A sheet of InSb2Se was studied in HSE03, where its density of states within about 0.2 eV of the Fermi level equals 0.550 states/eV per atom. A sheet of MnSeTe (two layers, parallel, Se over Se) was studied in r²SCAN+rVV10+SOC, where its density of states within about 0.2 eV of the Fermi level equals 0.370 states/eV per atom, its largest spin moment on one atom equals 3.567 μB and its largest orbital moment on one atom, in size equals 0.038 μB. Within rVV10, a sheet of Mn2SSe2 (two monolayers stacked with a 180° twist, selenium above selenium) is found to have a density of states within about 0.2 eV of the Fermi level of 0.507 states/eV per atom, a spin polarisation near the Fermi level of 27.65 %, a largest spin moment on one atom of 3.709 μB and a binding energy of the two layers of 0.349 J/m². Within rev-vdW-DF2, a sheet of HfBiTe (parallel bilayer, Te-on-Hf stacking) is found to have a density of states within about 0.2 eV of the Fermi level of 0.469 states/eV per atom and a binding energy of the two layers of 0.374 J/m². Within PBEsol+SOC, a sheet of Mn2Ga2Se5 (parallel bilayer, Se-on-Ga stacking) is found to have a density of states within about 0.2 eV of the Fermi level of 0.238 states/eV per atom, a largest spin moment on one atom of 4.184 μB and a largest orbital moment on one atom, in size of 0.018 μB. A sheet of PbSnSe2 (double layer, interlayer rotation 180°, Pb at the Sn top site) was studied in HISS, where its density of states within about 0.2 eV of the Fermi level equals 0.243 states/eV per atom. A sheet of SnZnS2 (bilayer, 0° twist, S at the hollow site) was studied in DFT (LDA), where its density of states within about 0.2 eV of the Fermi level equals 0.270 states/eV per atom.